Calculated properties

- (101) surface of α-cristobalite SiO$_2$ with 4.9 Si–H bonds per nm², reaction Si-H* + MoCl5 → Si-MoCl4* + HCl, at a gas pressure of 10 Pa, in a 1.63 nm² simulation cell: transition-state theory on optB88-vdW//r²SCAN+rVV10 (remark: r2SCAN+rVV10 missed its lab check on sticking probabilities; with estimated vibrations) log10 of the net rate per site in s⁻¹, ignoring competing reactions (150 °C) -10.9, log10 of the net rate per site in s⁻¹, ignoring competing reactions (250 °C) -9.0, log10 of the net rate per site in s⁻¹, ignoring competing reactions (350 °C) -7.7, log10 of the net rate per site in s⁻¹, ignoring competing reactions (450 °C) -6.7
- clean Ru(0001) surface, reaction Ru(tmm)(CO)3 → Ru(tmm)(CO)2* + CO* (Ru(tmm)(CO)3 = tricarbonyl(trimethylenemethane)ruthenium) at a full inhibitor layer of acetic acid (bound by AcOH → C2H3O2* + ½ H2; 7.6 per nm²), less one molecule per cell,, at a gas pressure of 10 Pa, in a 1.57 nm² simulation cell: transition-state theory on rev-vdW-DF2//r²SCAN+rVV10 (remark: not checked against measurements; from a constrained structure, not a true saddle; the final products' energy is unknown; the inhibitors move aside, over an unknown barrier; with estimated vibrations) log10 of the net rate per site in s⁻¹, ignoring competing reactions (150 °C) -34.6, log10 of the net rate per site in s⁻¹, ignoring competing reactions (250 °C) -28.2, log10 of the net rate per site in s⁻¹, ignoring competing reactions (350 °C) -23.9